Simulation summary

## monoclinic VNbO<sub>5</sub> (#11), (010) surface, 3.7-Å-thick slab
HISS results
calculated band gap: 4.63 eV